Calculations on a neutral nitrogen vacancy (V$_\text{N}$) in MgSc$_{4}$HfN$_{6}$ in C2/m with r2SCAN with the RPA's correction yield an energy of a vacancy of N with the RPA's correction of 3.56 eV.

With r2SCAN with the RPA's correction, we obtain for a neutral nitrogen vacancy (V$_\text{N}$) in TaWN$_{2}$ in P$\bar{6}$m2 an energy of a vacancy of N with the RPA's correction of 1.19 eV.

Calculations on a neutral N vacancy in Li2ScHfN3 in P21/m with r2SCAN with the RPA's correction yield an energy of a vacancy of N with the RPA's correction of 4.42 eV.

Calculations on a neutral nitrogen vacancy (V$_\text{N}$) in KHf$_{2}$N$_{3}$ in I4/mmm with r2SCAN with the RPA's correction yield an energy of a vacancy of N with the RPA's correction of 4.25 eV.